DFT results

- alpha-alumina (R$\bar{3}$c), defect pair of Mg on the Al site and La on the Al site (MgAl–LaAl), in its lowest form at each charge: HSE06 (remark: the supercell may bias an open shell's anisotropy; not checked against measurements) ε(0/-1) − E$_{VBM}$ at ΔV/V = -1.5% (hydrostatic) 1.518 eV, ε(0/-1) − E$_{VBM}$ at ΔV/V = +1.5% (hydrostatic) 1.490 eV, ε(0/-1) − E$_{VBM}$ at -2% biaxial (001) strain 1.589 eV, ε(0/-1) − E$_{VBM}$ at +2% biaxial (001) strain 1.221 eV, (0/-1) charge transition level above the VBM at -1% strain under uniaxial stress along [100], most favorable defect orientation 1.536 eV, (0/-1) charge transition level above the VBM at +1% strain under uniaxial stress along [100], most favorable defect orientation 1.481 eV